Calculated properties

hybrid DFT (HSE06) run on wurtzite ZnO, substitutional Ag on the Zn site paired with a Zn vacancy, charge -2, spin 1/2, about Cs symmetry, nucleus: Ag with 4 O at 1.97 to 2.39 Å, part of the defect and with the most spin (remark: transition-metal guests' couplings missed their lab check; the orbital term is left out, and may be large) finished: smallest-magnitude principal value of the ¹⁰⁷Ag hyperfine tensor = -108 MHz, ¹⁰⁷Ag A-tensor principal component (second largest in magnitude) = -125 MHz, principal ¹⁰⁷Ag hyperfine coupling constant of largest magnitude = -212 MHz, core-polarisation contribution to the isotropic ¹⁰⁷Ag hyperfine constant = 14.0 MHz